Calculated properties

At the DD-PBE0 on HSE06 geometries level, C on O's site next to Zn on Al's site in alpha-Al2O3 in R-3c (charge +2, spin 1/2, about C1 symmetry, nucleus: O with 4 Al at 1.84 to 1.97 Å, 2.62 Å from the atom with the most spin) shows an isotropic hyperfine parameter a for ¹⁷O of -11.4 MHz, a ¹⁷O dipolar hyperfine coupling T (A∥ = a$_{iso}$ + 2T) of -4.72 MHz, an electric quadrupole interaction constant eQV_zz/h of O-17 of 2.23 MHz and a site spin magnetisation (Voronoi-cell integration) of 0.027 electrons.
According to DFT-HSE06, W on Hf's site next to a vacancy of O in monoclinic HfO2 in P21/c (charge -2, spin 1, on the O site with 3 Hf at a mean 2.08 Å, about C1 symmetry, nucleus: O with 3 Hf at 2.05 to 2.12 Å, 3.31 Å from the atom with the most spin) (remark: the ground state is unsure) has an isotropic hyperfine parameter a for ¹⁷O of -4.16 MHz, a ¹⁷O dipolar hyperfine coupling T (A∥ = a$_{iso}$ + 2T) of -1.46 MHz, an electric quadrupole interaction constant eQV_zz/h of O-17 of -0.56 MHz, a η$_{Q}$ of 0.68, a site spin magnetisation (Voronoi-cell integration) of 0.030 electrons and a site-projected net spin of s character (PAW sphere) of 0.001 electrons.